Simulation summary

## cubic Tl3(SO4)F [P-43m, cubic]
r²SCAN results
mean Bader charge on thallium atoms: 0.83 e
mean Bader charge on sulfur atoms: 4.03 e
mean Bader charge on oxygen atoms: -1.43 e
mean Bader charge on fluorine atoms: -0.82 e

## Zr3Pd4Ge2Si2 [Immm]
r²SCAN results
mean Bader charge on zirconium atoms: 1.62 e
mean Bader charge on palladium atoms: -0.84 e
mean Bader charge on germanium atoms: -0.93 e
mean Bader charge on silicon atoms: 0.18 e

## cubic ScZrCoRh [F-43m, cubic]
r²SCAN results
mean Bader charge on scandium atoms: 1.54 e
mean Bader charge on zirconium atoms: 1.48 e
mean Bader charge on cobalt atoms: -1.06 e
mean Bader charge on rhodium atoms: -1.97 e

## rhombohedral Ba4CoRe2O12 [R-3m, rhombohedral]
r2SCAN+U results
mean Bader charge on barium atoms: 1.63 e
mean Bader charge on cobalt atoms: 1.46 e
mean Bader charge on rhenium atoms: 3.06 e
mean Bader charge on oxygen atoms: -1.18 e

## tetragonal Sr4Fe3MoO12 [P4/mmm, tetragonal]
r2SCAN+U results
mean Bader charge on strontium atoms: 1.64 e
mean Bader charge on iron atoms: 1.94 e
mean Bader charge on molybdenum atoms: 2.92 e
mean Bader charge on oxygen atoms: -1.28 e

## trigonal Ti4WIr [P-3m1, trigonal]
r²SCAN results
mean Bader charge on titanium atoms: 1.08 e
mean Bader charge on tungsten atoms: -1.56 e
mean Bader charge on iridium atoms: -2.74 e

## tetragonal AuZnAl4 [P4/mmm, tetragonal]
r²SCAN results
mean Bader charge on gold atoms: -3.84 e
mean Bader charge on zinc atoms: -2.51 e
mean Bader charge on aluminum atoms: 1.59 e

## orthorhombic ScPt2Cu [Pmmm, orthorhombic]
r²SCAN results
mean Bader charge on scandium atoms: 1.66 e
mean Bader charge on platinum atoms: -0.96 e
mean Bader charge on copper atoms: 0.25 e

## NaRu(CO3)2 [R-3]
r²SCAN results
mean Bader charge on sodium atoms: 0.90 e
mean Bader charge on ruthenium atoms: 1.66 e
mean Bader charge on carbon atoms: 2.36 e
mean Bader charge on oxygen atoms: -1.21 e

## rhombohedral perovskite lanthanum aluminium oxide
r²SCAN results
mean Bader charge on lanthanum atoms: 2.15 e
mean Bader charge on aluminum atoms: 2.59 e
mean Bader charge on oxygen atoms: -1.58 e

## orthorhombic TbRe2SiC [Cmcm, orthorhombic]
r²SCAN results
mean Bader charge on terbium atoms: 1.71 e
mean Bader charge on rhenium atoms: -0.10 e
mean Bader charge on silicon atoms: -0.09 e
mean Bader charge on carbon atoms: -1.42 e

## CaInTe2 [P4/mmm]
r2SCAN+rVV10 results
mean Bader charge on calcium atoms: 1.47 e
mean Bader charge on indium atoms: 0.67 e
mean Bader charge on tellurium atoms: -1.07 e